First-principles data

We ran DFT (LDA) on a sheet of ZnI2 (P42/nmc) (3 layers) and found that its E_vac − E_VBM is 5.98 eV. When the AgSe2Y (11-20) surface (P3m1) (6.2 Å film) is calculated with DFT (LDA), the E_vac − E_VBM is 5.18 eV. We ran rVV10 on the GeSiSn (010) surface (Cm) (8.3 Å film, hydrogen-capped) and found that its E_vac − E_VBM is 4.74 eV. We ran DFT-PBE on a sheet of HfZrSn2N4Cl4 (remark: doubtful) and found that its E_vac − E_VBM is 7.22 eV.